We ran HSE on the (1 0 0) face of CaSbO$_{4}$ (P$\bar{1}$) (t$_{film}$ = 15.4 Å) and found that its electron affinity is 3.67 eV.

We ran r²SCAN on the (0 0 1) face of IrBaO$_{5}$ (P$\bar{1}$) (t$_{film}$ = 13.2 Å) and found that its electronic DOS in a window of about ±0.2 eV centered on the Fermi energy is 0.636 states/eV per atom.